First-principles data

According to r2SCAN, quasi-harmonic to first order, ScNbC2 (R-3m) has a mean linear thermal expansion at 300 K by r2SCAN of 7.0 10⁻⁶/K, a mean linear thermal expansion from 300 to 1000 K by r2SCAN of 8.4 10⁻⁶/K, a mean Grüneisen parameter at 300 K by r2SCAN of 1.87 and a thermal pressure coefficient at 300 K by r2SCAN of 4.81 MPa/K.
At the HSE06 hybrid DFT level, Ba2MgAsP (C2/m) (carriers: holes) shows a hole mass in HSE06, in the lightest direction of 0.40 mₑ, a hole mass in HSE06, in the heaviest direction of 1.21 mₑ, an assured density-of-states mass of the holes in HSE06 of 0.54 mₑ, a complexity factor of the holes in HSE06 of 1.1, an assured complexity factor of the holes in HSE06 of 1.0 and a least vertical distance from the holes' band to the next, near its edge, in HSE06 of 0.18 eV.
At the r2SCAN+U level, CoCrO6Sr2 (Cm) shows a theoretical band gap of 0.51 eV.
According to r2SCAN meta-GGA, the (010) surface of Os2Ir (Cmcm) has a work function of 5.41 eV.
According to r2SCAN meta-GGA, Hf2Sb3Zn (P-4m2) has an energy of formation of -0.45 eV per atom.
At the HSE06 with spin-orbit coupling level, Pd3S4Tl2 (Fmmm) shows an excess of the least direct gap over the band gap by HSE06 with spin-orbit coupling of 0.30 eV and a narrowing of HSE06's band gap by spin-orbit coupling of 0.07 eV.
According to HSE06 hybrid DFT, Ag2SSnTe2 (Cmc2_1) has a theoretical band gap of 0.57 eV.
At the G₀W₀@r2SCAN level, BaBi2O4 (C2/m) shows a theoretical band gap by G0W0 of 4.18 eV.
According to the study of doping limits (r2SCAN, against HSE06's band edges), LiNaO2Zn (C2/m) has a n-type doping limit below the conduction-band bottom of 0.78 eV and a p-type doping limit above the valence-band top of 0.96 eV.
According to r2SCAN meta-GGA, NiTbY2 (Pnma) has a density of 6.19 g/cm³, an energy above competing phases of 2 meV/atom and a states at Fermi level of 0.94 per eV per atom.
According to r2SCAN meta-GGA, AuCeZn (Pnma) (remark: the magnetic order is undecided) has a largest atomic moment of 1.01 μB, a magnetisation of 0.00 T, a size of the spin polarisation at Fermi level of 0.00 % and a lead of parallel spins over the best other order of 0.0 meV per magnetic atom.
According to RPBE, NdNi2Sn2 (P4/nmm) (remark: +1.03 eV and +0.94 eV on other faces) has an adsorption energy of H less that of CO by RPBE of 1.14 eV.
According to r2SCAN meta-GGA, Ge2LaRh (Cmcm) has a density of 7.77 g/cm³, an energy above competing phases of -13 meV/atom, a cohesive energy of 5.21 eV/atom and a states at Fermi level of 0.44 per eV per atom.
According to r2SCAN+U, CeMnNa2O4 (P2/m) has a largest atomic moment of 4.26 μB, a magnetisation of 0.00 T and a lead of parallel spins over the best other order of -2 meV per magnetic atom.
According to the study of a defect (r2SCAN+rVV10, against HSE06's band edges, with one trapped carrier's self-interaction removed), a Sb-for-Te substitution (SbTe) in Cd3Mg2S4Te (I-4m2) has a defect's formation energy in mid-gap, under the growth that favours it of 0.67 eV and a defect's formation energy in mid-gap on its cheapest site, under the growth that favours it of 0.67 eV.
According to r2SCAN meta-GGA, Zr3Ta2C5 (R-3m) has a shear modulus of 203 GPa and a Young's modulus of 489 GPa.